DFT results

We ran PET-OMat-S (machine-learned potential) on Co$_{2}$FeRh in Pnma, No. 62 and found that its elastic Debye temperature is 388.4 K. When Be$_{2}$Cd$_{3}$S$_{5}$ in Imm2, No. 44 (on the lattice of Cd3Be2Se5) is calculated with r²SCAN, the elastic Debye temperature is 288.6 K. When CoMoTi$_{4}$ in Cmmm, No. 65 is calculated with PBEsol, the elastic Debye temperature is 398.0 K. We ran r²SCAN on MgScTa in I4mm, No. 107 and found that its elastic Debye temperature is 287.1 K. When Hf3PO in Cmcm (on the lattice of Hf3PN) is calculated with PBEsol, the elastic Debye temperature is 361.1 K. When AuInPd$_{4}$ in C2/m, No. 12 is calculated with PBEsol, the elastic Debye temperature is 267.0 K. When Bi$_{2}$KLaLi$_{2}$ in P-3m1, No. 164 is calculated with PBEsol, the elastic Debye temperature is 195.9 K. When copper(II) sulphide in C2/c, No. 15 is calculated with r²SCAN, the elastic Debye temperature is 271.6 K. We ran optPBE-vdW on InGaPSb in P2221 and found that its elastic Debye temperature is 254.0 K. We ran r²SCAN on AgAu$_{4}$Ga in Cmmm, No. 65 (on the lattice of Au4CuGa) and found that its elastic Debye temperature is 158.3 K. We ran r²SCAN on NiAs-type titanium monosulphide and found that its elastic Debye temperature is 605.1 K. We ran r²SCAN+D3(BJ) on β-HgS in F-43m and found that its elastic Debye temperature is 155.2 K. When HgS (phase not stated) is measured, the Debye temperature is 152 K (calorimetric, extrapolated to 0 K).